Calculated properties

With LDA against the same mixture, we obtain for CaNi₄Ga₂ (P4₂/mnm) (compare: mixture) a LDA energy relative to the mixture of competing phases of 45 meV per atom. Calculations on Nd₆Cu₁₆Al₇ (Fm-3m) (compare: mixture) with LDA against the same mixture yield a LDA energy relative to the mixture of competing phases of 33 meV per atom. With LDA against the same mixture, we obtain for LaCO (C2/m) (compare: mixture) a LDA energy relative to the mixture of competing phases of 127 meV per atom. With LDA against the same mixture, we obtain for ordered Zr₀.₅Ti₀.₅N (R-3m) (compare: mixture) a LDA energy relative to the mixture of competing phases of 54 meV per atom.